Calculated properties

* orthorhombic La3Rh4Sn4 [Immm], in the La3Rh4Ge4 lattice: DFT-r2SCAN D(E) averaged from about 0.4 eV below to about 0.4 eV above EF 0.534 states/eV per atom
* orthorhombic CoCu3 [Cmcm], ++−− spin pattern: PBEsol+SOC D(E) averaged from about 0.4 eV below to about 0.4 eV above EF 0.930 states/eV per atom, largest local spin magnetic moment μ_spin 1.279 μB, highest atom-resolved orbital moment mL in absolute value 0.098 μB, ΔE with respect to the parallel-spin start 117.1 meV per Co atom